First-principles data

- CdMgSSe [P3m1, #156], +1.5% [1-100] uniaxial strain, lateral dimensions fixed: LDA effective mass of electrons 0.14 m0
- Mg3ZnS2Se2 [P3m1, #156], same cell size and shape as Cd3ZnS2Se2: PBEsol effective mass of electrons 0.20 m0
- LaSc2LuO6 [R3]: PBE effective mass of electrons 1.47 m0
- Mg2Zn3O5 [Cm]: PBE effective mass of electrons 0.24 m0
- Hf2ZrO6 [P-3m1, #164]: PBE effective mass of electrons 0.97 m0
- PbZnSSe [P3m1, #156]: LDA effective mass of electrons 0.56 m0
- PbNb2O6 [R3], +1% biaxial strain in the (0001) plane: PBEsol (remark: doubtful) effective mass of electrons 3.91 m0
- TiSnS4 [P3m1], at 0.5 GPa: PBE+D3(BJ) effective mass of electrons 0.74 m0